{"compound": "clean RuAl(110)", "system": "surface Ru atom (bonded to 6 Al and 4 Ru, and to 2 C and Ru of the adsorbate; 0.3 Å above the adsorbate-free surface's top heavy atom) beside reacted RuCp2 (split into C10H9Ru (on Al and Ru) and H (on Ru)), at a coverage of 1.00/nm²", "method": "PBEsol ΔSCF on r²SCAN+rVV10 geometries", "remark": "its lab check passed, but had no case like this; its calibration, in a metal, may not carry over; other products may be lower", "Ru 3d5/2 core-electron binding energy (CEBE) from E_F on a scale anchored to one measured line [eV]": 279.12}
{"compound": "bare Ru(0001)", "system": "surface Ru atom (bonded to 9 Ru, and to Cl of the adsorbate; level with the adsorbate-free surface's top heavy atom; one of 3 alike) beside reacted AlCl3 (split into AlCl2 (on Ru) and Cl (on Ru)), coverage 0.99 per nm²", "method": "RPBE ΔSCF on r²SCAN+rVV10 geometries", "remark": "its lab check passed, but had no case like this; other products may be lower", "Ru 3d5/2 core-electron binding energy (CEBE) from E_F on a scale anchored to one measured line [eV]": 279.75, "Ru 3d5/2 chemical shift referenced to the substrate's own Ru 3d5/2 line [eV]": -0.25}